Calculated properties

amorphous HfO2 surface at a coverage of 6.7 F atoms per nm², surface Hf atom (bonded to 7 O, and to F of the adsorbate; 4.5 Å below the adsorbate-free surface's top heavy atom) beside reacted ClF3 (split into ClF2 (on Hf) and F (on Hf)), adsorbed at an areal density of 0.84/nm² / PBEsol ΔSCF on r2SCAN+rVV10 geometries (remark: its lab check passed, but had no case like this; one small patch, and a learned potential made the glass; the surface is metastable, as it has a lower form; its calibration, in a metal, may not carry over; other products may be lower; less sure for a transition metal in a compound) / Hf 4f7/2 binding energy (referenced to the vacuum level of the adsorbate-free surface, calibrated to one measured line): 21.65 eV